## tetragonal YInV2O8 [I-4m2, tetragonal], point defect Sn_V (site 2 of 2), on 1 of 6 sublattice sites
DD-r2SCANH results
computed largest gap near EF: 4.044 eV
computed occupied-unoccupied gap: 0.849 eV
total spin moment ms of the cell: 1 μB
maximum atom-resolved spin moment: 0.402 μB